Simulation summary

Q: What does PBEsol+DMFT give for a neutral W vacancy defect (Vac<sub>W</sub>) (site 1 of 2) in W<sub>2</sub>Ir<sub>3</sub>Co<sub>3</sub> (#187) (24-atom host supercell)?
A: The maximum dynamically screened moment of a d shell in the paramagnetic state is 0.346 μ_B and the maximum equal-time d-shell moment is 1.527 μ_B.

Q: What does DFT (r2SCAN) give for a Ti substitutional on Hf (Ti<sub>Hf</sub>) in Hf<sub>2</sub>VRh<sub>5</sub> (#55) (1 of 8 replaced)?
A: The a-axis length is 5.482 Å, the b-axis length is 10.68 Å, the lattice parameter c is 4.124 Å, the average bond length at the dopant site (12 nearest neighbors) is 2.769 Å and the relative change in mean atomic volume is -0.912 %.

Task: estimate the DFT (r2SCAN) result for the (101) α-sodium tetrahydroaluminate surface (9.0-Å-thick slab).
Answer: electron affinity χ 0.74 eV

Q: What does DFT-PBEsol give for Mg2FeGa3 (P63/mmc)?
A: The elastic modulus C<sub>13</sub> is 51.73 GPa, the elastic modulus C<sub>33</sub> is 184.9 GPa, the elastic modulus C<sub>44</sub> is 46.45 GPa, the largest on-site spin moment is 1.008 μ_B, the VRH Poisson's ratio is 0.281 and the longitudinal sound velocity v<sub>l</sub> (polycrystalline) is 5.134 km s⁻¹.

Q: What does hybrid DFT (HSE06) give for the (11-20) surface of SrPdNiZn (R3m) (6.4 Å film)?
A: The work function φ is 3.40 eV.

Q: What does DFT (r2SCAN) give for a Nb substitutional on vanadium (Nb<sub>V</sub>) (next to 6 Al and 6 V) in V<sub>5</sub>Al<sub>4</sub> (#139) (1 of 15 replaced)?
A: The a-axis length is 8.706 Å, the lattice parameter c is 3.401 Å, the average bond length at the dopant site (12 nearest neighbors) is 2.764 Å and the relative change in mean atomic volume is 1.567 %.

Q: What does EAM (force field) give for the (11-20) Ti<sub>2</sub>CoAl surface (#160) (8.5-Å-thick slab)?
A: The specific surface energy is 1.42 J m⁻².

Q: What does hybrid DFT (HSE06) give for the (11-20) Cs<sub>2</sub>LiIrBr<sub>6</sub> surface (#164) (14.9-Å-thick slab)?
A: The average nearest-neighbor distance ⟨d<sub>NN</sub>⟩ is 2.736 Å, the slab thickness between the outermost nuclei is 14.76 Å and the shortest interatomic distance d<sub>min</sub> is 2.484 Å.

Task: estimate the DFT-PBEsol result for neutral Cu in an interstitial position (Cu<sub>i</sub>) in AsNbO<sub>4</sub> (#2) (36-atom host supercell) (remark: doubtful: the moment doesn't fit the electron count, so bands are partly filled on this k-mesh).
Answer: net spin magnetisation per cell 0.513 μ_B and largest on-site spin moment 0.158 μ_B

Task: estimate the rev-vdW-DF2 result for Ti4TaNb3Te4 (I4mm).
Answer: mean atomic volume 21.0 Å3/atom

Q: What does HLE17 give for a Te substitutional on Cl (Te<sub>Cl</sub>) in CdC<sub>4</sub>N<sub>2</sub>H<sub>4</sub>Cl<sub>2</sub> (#12) (1 of 4 replaced)?
A: The net spin magnetisation per cell is 0.997 μ_B and the largest on-site spin moment is 0.526 μ_B.

Task: estimate the DFT (LDA) result for Y3ScTe8 (C2) (remark: doubtful: it includes the strain energy of another functional's geometry).
Answer: enthalpy of mixing ΔH<sub>mix</sub> from the Immm end members ScTe<sub>2</sub> and YTe<sub>2</sub> 9.144 meV/atom

Task: estimate the EV93 result for a sheet of PdSe6I2 (P-1) (4 layers).
Answer: electron affinity χ 4.20 eV

Task: estimate the r²SCAN+D3(BJ) result for a 2D form of HgNO<sub>3</sub>I (#62) (2-layer stack) (remark: doubtful).
Answer: hole effective mass (harmonic mean over directions) 2.659 m_e

Q: What does DFT (r2SCAN) give for a Pb substitutional on In (Pb<sub>In</sub>) (site 5 of 6) in In<sub>6</sub>PAs<sub>2</sub>Sb<sub>3</sub> (#1) (1 of 12 replaced)?
A: The a-axis length is 4.473 Å, the b-axis length is 7.794 Å, the lattice parameter c is 11.83 Å, the average bond length at the dopant site (4 nearest neighbors) is 2.855 Å and the relative change in mean atomic volume is 1.616 %.

Task: estimate the DFT-PBEsol result for Tl<sub>2</sub>HfCl<sub>4</sub>Br<sub>2</sub> (#12).
Answer: enthalpy of formation -1.47 eV atom⁻¹

Task: estimate the DFT (r2SCAN) result for a Zn substitutional on Nb (Zn<sub>Nb</sub>) (12-fold site) in Nb<sub>5</sub>Te<sub>4</sub> (#87) (1 of 25 replaced) (remark: doubtful: the cells may differ in a second way, such as a distortion that only some of them made, so their differences needn't come from the stated change).
Answer: average bond length at the dopant site (12 nearest neighbors) 2.846 Å

Q: What does r²SCAN+rVV10 give for a Pd substitutional on Ni (Pd<sub>Ni</sub>) (site 2 of 2) in Ni<sub>2</sub>Cu<sub>2</sub>Al<sub>3</sub> (#160) (x_Pd = 25%)?
A: The near-Fermi-level density of states (DOS, window half-width ≈ 0.4 eV) is 0.466 states/eV per atom.

Task: estimate the DFT (LDA) result for ZrTiSn<sub>2</sub>Se<sub>8</sub> (#3).
Answer: computed bandgap energy 0.00 eV

Task: estimate the AM05 result for In<sub>2</sub>GaP<sub>2</sub>As (#164).
Answer: near-Fermi-level density of states (DOS, window half-width ≈ 0.2 eV) 0.482 states/eV per atom

Task: estimate the hybrid DFT (HSE06) result for S substituting for O in Pb2OClI (C2/m) (1 in 6) (remark: doubtful: it includes the strain energy of another functional's geometry).
Answer: substitution energy 1.31 eV

Task: estimate the DFT (LDA) result for the (101) HfTi<sub>2</sub>Al<sub>4</sub> surface (#139) (16.6-Å-thick slab).
Answer: near-Fermi-level density of states (DOS, window half-width ≈ 0.2 eV) 0.895 states/eV per atom

Q: What does DFT (r2SCAN) give for the (110) WMn<sub>2</sub>Ga surface (#123) (4.2-Å-thick slab) (remark: doubtful)?
A: The specific surface energy is 1.80 J m⁻².

Task: estimate the SG4 result for the (010) Cs<sub>2</sub>BaI<sub>4</sub> surface (#12) (5.1-Å-thick slab).
Answer: ionization potential (IP) 5.93 eV

Q: What does DFT-PBEsol give for the (100) Mg<sub>3</sub>MnO<sub>4</sub> surface (#139) (6.4-Å-thick slab) (remark: not the ground state)?
A: The magnetization M is 0.62 μB/atom.

Task: estimate the hybrid DFT (HSE06) result for a Pb substitutional on In (Pb<sub>In</sub>) in InGeI<sub>3</sub> (#63) (1 of 6 replaced).
Answer: computed largest gap near E<sub>F</sub> 1.889 eV and largest on-site spin moment 0.134 μ_B

Q: What does TM give for a neutral Mg-on-In antisite in SrMg2InGe (I4mm) (25-atom cell, from the pure elements) (remark: doubtful: it includes the strain energy of another functional's geometry)?
A: The E<sub>f</sub> is 0.57 eV.

Q: What does hybrid DFT (HSE06) give for the (101) AcZnAsO surface (#129) (7.6-Å-thick slab)?
A: The average nearest-neighbor distance ⟨d<sub>NN</sub>⟩ is 2.417 Å, the slab thickness between the outermost nuclei is 6.432 Å and the shortest interatomic distance d<sub>min</sub> is 2.302 Å.

Q: What does vdW-DF-cx give for neutral Li in an interstitial position (Li<sub>i</sub>) in InHS (#2) (24-atom host supercell, chemical potentials taken from the elemental phases) (remark: doubtful: it includes the strain energy of another functional's geometry)?
A: The E<sub>f</sub> is -0.72 eV.

Q: What does r²SCAN+SOC give for a neutral Zn-on-P antisite defect (Zn<sub>P</sub>) (5-fold site) in Ca<sub>2</sub>Ir<sub>4</sub>ZnP<sub>3</sub> (#115) (30-atom host supercell, chemical potentials taken from the elemental phases) (remark: doubtful: it includes the strain energy of another functional's geometry)?
A: The E<sub>f</sub> is 1.29 eV.

Q: What does hybrid DFT (HSE06) give for an In substitutional on Cu (In<sub>Cu</sub>) in stannite-type Cu<sub>2</sub>CdGeTe<sub>4</sub> (1 of 8 replaced)?
A: The computed largest gap near E<sub>F</sub> is 0.344 eV and the computed energy of the lowest unoccupied state relative to the highest occupied state is 0.000 eV.

Task: estimate the DFT (r2SCAN) result for MnCo<sub>3</sub>Fe<sub>6</sub>Ni<sub>6</sub> (#107).
Answer: near-Fermi-level density of states (DOS, window half-width ≈ 0.4 eV) 0.824 states/eV per atom, spin polarization near the Fermi level -65.16 %, largest on-site spin moment 3.457 μ_B and enthalpy of mixing ΔH<sub>mix</sub> from the P4mm end members Mn<sub>2</sub>Fe<sub>3</sub>Ni<sub>3</sub> and Co<sub>2</sub>Fe<sub>3</sub>Ni<sub>3</sub> 22.75 meV/atom